Q: What does rev-vdW-DF2 give for the elementary step RuOF* → RuO* + F* on N-covered Ru(0001) with 5.9 preadsorbed N atoms per nm² (surface cell area 1.02 nm²) (remark: this method missed its lab check on clean surfaces' barriers; the barrier may be too high, as the path starts above the reactants' lowest state)?
A: The activation energy (E_a) relative to the adsorbed reactant state is 1.03 eV, the activation barrier for the back reaction starting from separately adsorbed products is 1.24 eV and the transition-state destabilization relative to the clean surface, both energies referenced to the gas (positive = less stable) is 1.23 eV.